DFT results

fluorinated monoclinic HfO2(-111), with 18.3 F per nm², reaction Hf* + 4 F* + 2 NMe3(g) → Hf vacancy + HfF4(NMe3)2(g) at a top Hf atom (originally bonded to 6 F; already out on the surface, 6.3 Å from its lattice site), in a rebuilt form of the surface, 1.31 nm² cell; HSE06-D3(BJ)//r²SCAN+rVV10 (remark: not checked against measurements; the surface has many rebuilt forms, and lower ones may exist; the surface is metastable, as it has a lower form); ΔE_overall per atom removed 0.44 eV
GaF3(01-12) with one added GaF3 unit, reaction Ga* + 3 F* + 2 C2H6(g) → GaF(C2H5)2(g) + 2 HF(g) at the added Ga atom (originally bonded to 6 F), 2.01 nm² cell; HSE06-D3(BJ)//r²SCAN+rVV10 (remark: r2SCAN+rVV10 missed its lab check on which materials etch); ΔE_overall per atom removed 4.04 eV
amorphous ZrF4, reaction Zr* + 4 F* + 3 Hhfac(g) → Zr vacancy + ZrF(hfac)3(g) + 3 HF(g) at a top Zr atom (originally bonded to 6 F), 1.39 nm² cell; rev-vdW-DF2//r²SCAN+rVV10 (remark: r2SCAN+rVV10 missed its lab check on which materials etch; one site of one small amorphous model); ΔE_overall per atom removed 2.20 eV
hexacoordinate site on the (100) face of ScF3, reaction Sc* + 3 F* + pyridine(g) → Sc vacancy + ScF3(py)(g) (py = pyridine) at a top Sc atom (originally bonded to 6 F), 1.62 nm² cell; RPBE//r²SCAN+rVV10 (remark: not checked against measurements; includes a rearrangement of the surface; the vacancy's form may be peculiar to r2SCAN+rVV10); ΔE_overall per atom removed 2.95 eV
YF3(010) surface with one added formula unit of YF3, reaction Y* + 3 F* + 3 CH4(g) → Y(CH3)3(g) + 3 HF(g) at the added Y atom (originally bonded to 6 F), 1.66 nm² cell; ωB97M-V//r²SCAN+rVV10 (remark: r2SCAN+rVV10 missed its lab check on which materials etch); ΔE_overall per atom removed 11.61 eV
alpha-AlF3 (01-12), 6-fold coordinated site, reaction Al* + 3 F* + NH3(g) → Al vacancy + AlF3(NH3)(g) at a top Al atom (originally bonded to 6 F), 1.92 nm² cell; r²SCAN+rVV10 (remark: not checked against measurements); ΔE_overall per atom removed 3.89 eV